{"compound": "Ru", "space_group": "P63/mmc", "system": "cleavage through a sheet of Se on Ru sites in the (0001) plane, 3.95 Se per nm² or 1 per 4 primitive cells of the plane, neutral cell, cut between atomic planes 2.13 Å apart", "method": "PBEsol on rescaled r2SCAN geometries", "remark": "not checked against measurements", "change in unrelaxed cleavage energy per Se atom with respect to the pristine crystal [eV]": -2.43, "σ_max of the rigid traction–separation curve (estimated at the r²SCAN peak position) [GPa]": 31.8, "relative change in maximum cleavage stress with respect to the pristine crystal, estimated at the separation where the r²SCAN traction peaks [%]": -24.4}
{"compound": "one Co interstitial in phosphorus-doped silica glass with one P per eight Si", "system": "charge +3, Fermi level at mid-gap, mean over cells' lowest sites", "method": "HSE06 on r2SCAN geometries", "remark": "not checked against measurements; the glass is a bond-switching model; charge or spin leaves the guest in some cells; an electronic state is unsure", "E_sol vs. isolated Co atom [eV]": 2.67}
{"compound": "amorphous Ga-Zn-O with Ga:Zn = 5:1", "system": "Ga atom (bonded to 4 O; 3.85 Å from the defect) at an O vacancy (charge +2; the missing O was bonded to 3 Ga; nearest metals Ga at 1.7 Å, Ga at 2.4 Å, Ga at 2.7 Å, Ga at 2.9 Å and Ga at 3.2 Å)", "method": "r2SCAN meta-GGA", "remark": "such values missed their lab check; a learned potential made the glass", "⁷¹Ga quadrupole coupling C_Q (eQV_zz/h) [MHz]": 25.5, "asymmetry η_Q of the quadrupole coupling tensor": 0.45}
{"compound": "amorphous In-Ga-O with In:Ga = 1:1", "system": "O atom (bonded to 3 In at 2.09 to 2.16 Å), defect-free, quenched sample 5", "method": "LAK on r2SCAN geometries", "remark": "such values missed their lab check; a learned potential made the glass", "¹⁷O NMR quadrupolar coupling parameter C_Q [MHz]": 4.29}
{"compound": "splitting of chemisorbed CH3CH(CH3)NCCH3 into adsorbed CH3C(CH3)NCCH3 and a hydrogen adatom on Al-terminated Ni2Al3(10-11)", "method": "harmonic transition-state theory on optB88-vdW//rev-vdW-DF2", "remark": "the same calculation in rev-vdW-DF2 missed its lab check on barriers", "log10 k_f(200 °C) in s⁻¹": 2.1, "log10 k_f(300 °C) in s⁻¹": 4.1, "log10 k_f(400 °C) in s⁻¹": 5.5, "log10 of the site-normalized backward rate constant in s⁻¹ at unit coverages, 300 °C": 5.3}
{"compound": "Ta-substituted InGaZnO4 (R3m, 11.1% of the Ga sublattice, 1.4×10²¹ cm⁻³)", "system": "crystal with Ga and Zn in separate layers, periodic array of neutral dopants, at the undoped r2SCAN lattice, a competing form, site symmetry 1", "method": "r2SCAN meta-GGA", "remark": "not checked against measurements", "energy relative to the preferred form with site symmetry m [eV]": 0.12, "mean nearest-neighbour distance of tantalum [Å]": 1.964, "length of the shortest bond to tantalum [Å]": 1.917, "largest first-shell Ta–neighbor separation [Å]": 2.032, "off-site displacement of the tantalum atom [Å]": 0.19, "mag. moment/dopant [Bohr magnetons]": 0.79}
{"compound": "amorphous In-Zn-O with In:Zn = 1:2", "system": "O atom (bonded to 4 Zn; to 5 Zn without the defect; 2.51 Å from the defect) at an O vacancy with one H 2.9 Å away (charge -1; as H on metal; the missing O was bonded to 4 Zn; the metals nearest to the vacant site are Zn at 1.5 Å, Zn at 1.6 Å, Zn at 1.8 Å, Zn at 2.3 Å and Zn at 3.2 Å)", "method": "r2SCAN meta-GGA", "remark": "such values missed their lab check; a learned potential made the glass; it may ionize in a larger cell; metals trap two of the electrons, and in HSE06 such forms are almost never as stable as charge +1; the sign means little, as η is near 1", "¹⁷O NMR quadrupolar coupling parameter C_Q [MHz]": 2.64, "asymmetry η_Q of the quadrupole coupling tensor": 0.92}
{"compound": "NbSi2 (niobium disilicide)", "space_group": "P6222", "system": "freestanding 0.82-nm-diameter nanowire oriented along the [10-10] direction, 30 atoms per repeat, as Nb10Si20", "method": "r2SCAN meta-GGA", "fraction of bulk bonds broken in the ideal cut (bond cutoff 3.14 Å) [%]": 28, "ratio of undercoordinated to total atoms N_uc/N_tot for the ideal bulk truncation [%]": 80}
{"compound": "Ti5Si3 (pentatitanium trisilicide)", "space_group": "P63/mcm", "system": "vacancy–oxygen complex (Vac_{Ti}–O_{i}), vacancy on the 4d Ti site", "method": "RPBE", "remark": "not checked against measurements; a lower pair with a displaced host atom isn't counted; only metastable, as the same atoms are lower as a pair", "relative formation energy of O (most stable site = 0) under extreme Ti-rich conditions, at which a native defect forms at no energy cost [eV]": 5.88, "relative formation energy of O (most stable site = 0) under extreme Si-rich conditions, at which a native defect forms at no energy cost [eV]": 4.45, "E_f − E_f,min for O sites at mid-range chemical potentials [eV]": 5.17}
{"compound": "CoCl2(10-14) with one added CoCl2 unit", "system": "reaction Co(OCH3)* + Cl* + CH3OH(g) → Co(OCH3)2* + HCl(g) at the added Co atom (originally bonded to 4 Cl), 1.49 nm² cell", "method": "HSE06-D3(BJ)//r2SCAN+rVV10", "remark": "not checked against measurements", "ligand uptake energy (negative = exothermic) [eV]": 0.47}
{"compound": "bare Mo(110)", "system": "C atom (in C4H11NSi; bonded to 2 H, N and C, and to Mo of the surface) of reacted SiH3(NEt2) (split into C4H11NSi (on Mo) and 2 × H (on Mo)), coverage 0.89 per nm²", "method": "RPBE ΔSCF on r2SCAN+rVV10 geometries", "remark": "its lab check passed, but had no case like this; other products may be lower", "C 1s binding energy (referenced to the Fermi level, calibrated to one measured line) [eV]": 286.01}
{"compound": "bare Cu(110) surface", "system": "reaction WCl5 → WCl4* + Cl* (dissociative adsorption), 1.08 nm² cell", "method": "RPBE//r2SCAN+rVV10", "remark": "r2SCAN+rVV10 missed its lab check on barriers", "barrier height referenced to the adsorbed state [eV]": 0.19, "transition-state energy relative to the separated reactants [eV]": -1.10, "activation energy for the back reaction [eV]": 0.02}
{"compound": "Ni3Si", "space_group": "Pm-3m", "system": "Bi migration by the vacancy mechanism, starting from Bi on Ni's site and a vacancy of Ni, whose lowest pair has Bi moved to Si's site", "method": "optB86b-vdW on r2SCAN geometries", "remark": "not checked against measurements; an upper bound; activation energies built on it missed their lab check", "barrier to long-range 3D migration [eV]": 2.19, "highest transition-state energy among the impurity hops, referenced to the ground-state impurity–vacancy complex [eV]": 1.28}
{"compound": "HfZrO4 (HZO)", "space_group": "Pc", "system": "silicon–nitrogen complex (Si_{Hf}–N_{O}), polar orthorhombic phase, Hf and Zr in alternate (001) planes, charge 0, spin 1/2, on the O site with 2 Hf and 1 Zr at a mean 2.11 Å, about C1 symmetry, nucleus: O with 1 Si at 1.98 Å, 2 Zr at 2.15 to 2.31 Å and 1 Hf at 2.18 Å, 2.64 Å from the atom with the most spin", "method": "r2SCAN on HSE06 geometries", "remark": "this charge is never the stable one", "e²qQ/h for ¹⁷O [MHz]": -1.78, "Voronoi atomic spin population ρ [electrons]": 0.025}
{"compound": "the reaction WOCl4* → WCl4* + O* on Si-terminated tetragonal WSi2(112) precovered with 6.4 Cl per nm²", "system": "1.24 nm² cell", "method": "r2SCAN+rVV10//rev-vdW-DF2", "remark": "the same calculation in rev-vdW-DF2 missed its lab check on clean surfaces' barriers; the surface itself rearranges; the layer has a lower arrangement that the search missed; the saddle has no imaginary mode on a rigid slab; the layer rearranges into a higher form than its reference, and a lower one may exist; may include a further rebuilding of the surface; DFT didn't follow the whole path; the saddle is mainly another motion than the bond's breaking", "intrinsic activation energy of the surface step, from the adsorbed reactant [eV]": 1.33}
{"compound": "gas-phase dissociative ionization e⁻ + GaMePh → GaMe⁺ + Ph + 2 e⁻", "method": "CCSD(T)//ωB97X-D3(BJ)", "remark": "not checked against measurements", "thermochemical threshold E_th(0 K) [eV]": 9.77}
{"compound": "a regular Si-O bond near the interface of HfO2/nitrided SiO2 on Si(001)", "system": "1.4 Å into the amorphous SiO2 from interface 2, the first interface of SiO2 with HfO2, total charge 0, reaction: Si-O + H2O → Si-OH + H-O", "method": "HSE06 + transition-state theory with a kT/h prefactor", "remark": "one path at one site in one model; the reactants have a lower arrangement; not checked against measurements", "common logarithm of the forward rate coefficient in s⁻¹, with zero-point correction, at 125 °C": -0.3, "common logarithm of the forward rate coefficient in s⁻¹, with zero-point correction, at 400 °C": 5.3}
{"compound": "β-gallium oxide", "system": "zinc–silicon complex (Zn_{Ga}–Si_{Ga}), charge +1, spin 1/2, on the Ga site with 4 O at a mean 1.84 Å and the Ga site with 4 O at a mean 1.84 Å, about C1 symmetry, nucleus: Ga with 4 O at 1.82 to 1.87 Å, 3.26 Å from the atom with the most spin", "method": "HSE06 hybrid DFT", "remark": "the isotropic part lacks core polarization", "⁶⁹Ga isotropic hyperfine coupling [MHz]": -27.1, "anisotropic part (A∥ − a_iso)/2 of the ⁶⁹Ga hyperfine interaction [MHz]": 0.51}
{"compound": "4H-SiC", "space_group": "P63mc", "system": "Te on C's site, 4H polytype, quasi-cubic (k) C site, charge +2", "method": "PBEsol (partly with r2SCAN force constants) + T-matrix", "remark": "not checked against measurements; the defect's scattering is probably a little low; a charged defect's resonance can depend on the cell's size; from a small supercell, whose images affect the defect strongly", "lowest resonant phonon-scattering frequency, sharp or broad, from the scattering phase shifts [THz]": 3.3}
{"compound": "clean platinum (111) surface", "system": "ordered monolayer of the alcohol C10H5F17O (R-OH → RO* + ½ H2, R = 1H,1H,2H,2H-perfluorodecyl)", "method": "rev-vdW-DF2", "remark": "not checked against measurements; a small difference, which magnifies errors", "grafting energy per additional molecule between grafting densities of 2.50 and 3.00 nm⁻² (negative = favourable) [eV]": 0.1, "grafting energy per additional molecule between grafting densities of 3.00 and 3.75 nm⁻² (negative = favourable) [eV]": -0.2}
{"compound": "the reaction SiH2Cl* → SiHCl* + H* on Sc/Si-terminated ScSi(010) (axes c < a < b)", "method": "r2SCAN+rVV10//rev-vdW-DF2", "remark": "the same calculation in rev-vdW-DF2 missed its lab check; the barrier may be far too high, as the top wasn't joined to the reactant; no saddle, as the path falls straight to the products", "E_max(proposed path) − E(adsorbed reactant) [eV]": 0.48}
{"compound": "clean RuO2(110) slab", "system": "etch step CHF3(g) → CHF2 (on 1 O and 1 Ru) + F (on 1 Ru) (CHF3 breaking its C-F bond), 1.18 nm² cell", "method": "RPBE//r2SCAN+rVV10", "remark": "not checked against measurements; its electronic state is in doubt; r2SCAN+rVV10's magnetism here may be an artefact", "adsorption energy of the unreacted molecule (negative = exothermic) [eV]": 0.18, "ΔE_rxn (separated reactants → product) [eV]": -0.80}
{"compound": "amorphous indium gallium zinc oxide with an atomic ratio of In:Ga:Zn = 2:3:1", "system": "O atom (neighbours In at 2.08 Å (which has 5 O), Ga at 2.11 Å (5 O), In at 2.14 Å (5 O), Zn at 2.14 Å (4 O); 2.79 Å from the defect) at an O vacancy (charge +2; the missing O was bonded to 1 In, 1 Ga and 1 Zn; nearest metals Zn at 2.3 Å, In at 2.4 Å, Ga at 2.6 Å, In at 3.0 Å and In at 3.2 Å), 1 eV broadening, energy scale calibrated to ZnO's measured peak", "method": "r2SCAN with a full core hole", "remark": "such values missed their lab check; a learned potential made the glass; includes a lasting rearrangement of the glass", "O K-edge absorption threshold (taken at a cross-section of 0.25 Mb) [eV]": 531.30, "O K-edge XAS centroid (528–548 eV) [eV]": 538.29, "photon energy of the 1st of 2 absorption maxima at the oxygen K edge [eV]": 532.9, "position of the 2nd of 2 oxygen K-edge absorption peaks [eV]": 539.4}
{"compound": "AlN(10-10), with one NH2 on each top Al and one H on each top N", "system": "band of the bend of NH bonded to three Al (the highest in wavenumber of 4 such; one mode per cell) at the reacting site after the step N-H* + HfCl4 → N-HfCl3* + HCl, 0.9 nm² cell", "method": "DFT (PBEsol)", "remark": "not checked against measurements; the product may have lower forms; rough, from few k-points", "in-plane infrared intensity I_x + I_y per cell [km/mol]": 120}
{"compound": "five-coordinate site of GaF3(01-12)", "system": "reaction Ga(OiPr)* + 2 F* → Ga vacancy + GaF2(OiPr)(g) at a top Ga atom (originally bonded to 5 F), 2.01 nm² cell", "method": "HSE06-D3(BJ)//r2SCAN+rVV10", "remark": "not checked against measurements", "energy cost of releasing the etch product from the surface into the gas phase [eV]": 4.60}
{"compound": "clean monoclinic HfO2(-111) slab", "system": "Cl atom (in Cl3Si; bonded to Si; one of 2 alike) of the adsorbed product of the step SiCl4 → SiCl3* + Cl*, coverage 0.76 per nm²", "method": "r2SCAN+rVV10", "remark": "the product may have lower forms", "d_Cl-Si [Å]": 2.02, "height along the surface normal, measured from the adsorbate-free slab's topmost heavy atom [Å]": 3.0}
{"compound": "initially bare monoclinic WO3(001), after adsorbing 5.5 HCl per nm²", "system": "removal of one surface atom as WO2Cl2(g), 1.08 nm² cell", "method": "rev-vdW-DF2//r2SCAN+rVV10", "remark": "not checked against measurements; an upper bound", "energy cost of removal at the easiest site found, with any ligands abstracted from the surface [eV]": 3.57}
{"compound": "baddeleyite (zirconia)", "system": "substitutional magnesium impurity at the zirconium site, net spin 0 μB at charge 0 and 1 μB at charge -1", "method": "r2SCAN meta-GGA", "remark": "one charge is never the lowest (negative U); one vibration describes it poorly; the host also self-traps holes; such barriers missed their lab check, and real ones can be far lower", "classical thermal barrier for hole capture from the 1D configuration-coordinate model, starting charge state -1 [eV]": 0.60}
{"compound": "1st intermediate of aq. Ge-O cleavage by HCl (Ge(OGeH3)2(OH)-OGeH3, cluster model for GeO2)", "system": "3 further explicit waters, etchant at 1 mol/L, its parts already together, associative path; at this point: adduct", "method": "ωB97M-V/SMD//B3LYP-D4", "Ge(central)–O(leaving) Wiberg index": 0.73, "IAO charge on the central Ge atom [e]": 1.59, "IAO charge on the leaving O [e]": -0.91, "Ge-Cl WBO (newly formed bond)": 0.59}
{"compound": "tungsten at the coincidence-lattice interface between the (111) face of Ir and the (001) face of TiN", "system": "substituting on the most compressed Ir site, one solute atom per 1.02 nm², matched at 16:11 surface cells, rotated by 4.3°, TiN strained by 3.6% and 0.3%", "method": "r2SCAN meta-GGA", "remark": "not checked against measurements; an idealized interface, with no sites tried inside the TiN", "energy of the segregated solute minus that of the solute on a substitutional site in bulk Ir [eV]": 0.02}
{"compound": "single W atom inserted into an amorphous SiCN:H network with 21 at.% H", "system": "charge +1, mean over cells' lowest sites", "method": "r2SCAN meta-GGA", "remark": "the glass is a bond-switching model; the guest binds to a flaw of the glass in some cells", "net atomic charge of W from Bader analysis [e]": 1.80, "net magnetic moment (spin) [Bohr magnetons]": 1}
{"compound": "PtAl2", "space_group": "Fm-3m", "system": "interstitial S, most stable site, S takes a site of Pt and pushes that atom out, S next to 8 Al, host Pt displaced off the lattice sites", "method": "r2SCAN meta-GGA", "nearest S–Al separation [Å]": 2.47, "S–vacancy distance (vacancy on the nearest ideal Pt site) [Å]": 0.46}